{"compound": "B₂Rh₅Y₃", "space_group": "P4/mbm", "method": "DFT-r2SCAN", "electrons per atom (filled shells, Y 4d)": 2.0, "band centre from the Fermi level (filled shells, Y 4d) [eV]": -2.57, "electrons per atom (filled shells, Rh 4d)": 8.3, "band centre from the Fermi level (filled shells, Rh 4d) [eV]": -2.81, "electrons per atom (filled shells, B 2p)": 2.4, "band centre from the Fermi level (filled shells, B 2p) [eV]": -4.06}
{"compound": "TiSbS3", "space_group": "Pnma", "method": "r2SCAN+rVV10", "site moments (Ti) [μB]": 0.70}
{"compound": "Zr6NiZn5", "space_group": "Immm", "method": "DFT-r2SCAN", "computed band gap [eV]": 0.00}
{"compound": "PrTl₃", "space_group": "Pm3̄m", "method": "DFT-r2SCAN", "mean Bader basin volume (Pr) [Å³]": 23.0, "mean Bader basin volume (Tl) [Å³]": 29.6}
{"compound": "CsCdMnCl5", "space_group": "C2/c", "method": "DFT-HSE06", "sizes of the largest moments within atomic spheres (Mn) [μB]": 4.35}
{"compound": "BiInSeS2", "space_group": "P21/m", "method": "r2SCAN+rVV10", "hole mass (at 7° from [101]) [m_e]": 0.76, "hole mass (along b) [m_e]": 0.91, "hole mass (at 5° from [10−1]) [m_e]": 1.3}
{"compound": "As₈AuNi₃", "space_group": "R3̄", "method": "DFT-r2SCAN", "mean Bader charge (Ni) [e]": 0.12, "mean Bader charge (Au) [e]": -0.30, "mean Bader charge (As) [e]": -0.01}
{"compound": "Cd₂O₈TcU", "space_group": "Cmmm", "method": "DFT-r2SCAN", "computed band gap [eV]": 0.70}